DFT results

Compound & Symmetry & System & Theory & Remark & E − E(most stable terrace site) [eV] \\
\hline
Cu & Fm-3m, cubic & O atom adsorption on the (111) surface, unreconstructed, with the B step (close-packed, with a triangular microfacet), on the vicinal (332) surface with terraces 11.7 Å wide, one O per 7.6 Å of step, with O in the terrace's middle, in an hcp hollow, bonded to 3 Cu of the terrace & PBEsol & not checked against measurements & 0.09 \\